Computed values

formula	system	method	remark	result
reaction of the SiO2 model cluster SiF3-OSi(OH)3 with OH⁻ and N(CH3)4⁺ in water that breaks the Si–O bond	3 additional explicit water molecules, 1 M preassociated etchant, associative pathway	ωB97M-V/C-PCM//B3LYP-D4	this method missed its lab check	Gibbs free energy barrier at 25 °C (largest rise from the reactants or any preceding minimum) 78.4 kJ/mol; log10 of the reaction rate per bond in 1/s from the Eyring equation at 25 °C with the preassociated etchant complex at 1 M -0.9
Si-N cleavage by F⁻(aq) + NH4⁺(aq) in Si(NH2)2F-NHSiH3 (SiN cluster model)	3 additional explicit water molecules, 1 M preassociated etchant, associative pathway	ωB97M-V/C-PCM//B3LYP-D4	this method missed its lab check; probably overstates the barrier, as another protonated group would leave first; ωB97M-V's Si-N barriers are far below those from measured etch rates	Gibbs energy of activation at 25 °C taken as the largest increase from the reactants or any preceding minimum on or off the reaction path 43.8 kJ/mol; log10 of the reaction rate per bond in 1/s from the Eyring equation at 25 °C with the preassociated etchant complex at 1 M 5.1
the aqueous cleavage of the Y-O bond of Y(OH)2(H2O)-OY(OH)2(H2O) (a cluster model of Y2O3) by HF with H3O⁺	3 further explicit waters, etchant at 1 mol/L, its parts already together, an alternative to the lowest path found, a path on which the metal first binds the new group	ωB97M-V/C-PCM//B3LYP-D4	this method missed its lab check; the metal has fewer neighbors than in many solids, so may react far more easily than its film; the metal may hold too few waters; ωB97M-V's barriers on metals are below measured ones; forms with a further bridge, which can be much lower, were left out	Gibbs free energy barrier at 25 °C (largest rise from the reactants or any preceding minimum) 68.0 kJ/mol
Ge-Ge bond cleavage in Ge(GeH3)2F-GeH3 (a cluster model of germanium) by HF2⁻ in aqueous solution	associative attack at 1 molar etchant, with 3 more water molecules included explicitly	PBE0-D3(BJ)/SMD//B3LYP-D4	this method missed its lab check; ωB97M-V's barriers for Ge and SiGe are far above those from measured etch rates	Gibbs free energy barrier at 25 °C (largest rise from the reactants or any preceding minimum) 136.4 kJ/mol; decadic logarithm of the Eyring–Polanyi rate per bond in s⁻¹ at 25 °C with etchant at 1 mol dm⁻³ -11.1